{"formula": "tungsten molybdenum germanide (WMo2Ge6)", "sg": "Fmmm", "case": "(100)-oriented surface, 4.7 Å film", "xc": "DFT-r2SCAN", "work function [eV]": 4.58}
{"formula": "AuAl8 intermetallic", "sg": "I4/mmm", "case": "(001)-oriented surface, 8.0 Å film", "xc": "WC", "work function [eV]": 4.42}